First-principles data

According to r2SCAN ΔSCF on r2SCAN+rVV10 geometries, a surface F atom (bonded to 2 Hf; 0.3 Å below the adsorbate-free surface's top heavy atom; one of 3 alike) beside intact adsorbed Ta(NMe2)5 on monoclinic HfO2(-111) fluorinated to 18.3 F atoms/nm² (at a coverage of 0.76/nm²) (remark: its lab check passed, but had no case like this; the surface is metastable, as it has a lower form; a bond of the surface opens) has a F 1s binding energy (referenced to the vacuum level of the adsorbate-free surface, calibrated to one measured line) of 692.43 eV.

At the HSE06-D3(BJ)//r2SCAN+rVV10 level, the ligand transfer F* + AlCl(CH3)2 → Cl* + AlF(CH3)2, which hands Cl to a top La atom (originally bonded to 9 F; already with 1 Cl in place of as many F) on LaF3(0001) (cell area 1.33 nm²) (remark: not checked against measurements; other bonds change too; the ligand ends on another atom) shows an overall reaction energy, separated reactants to separated products of -0.43 eV.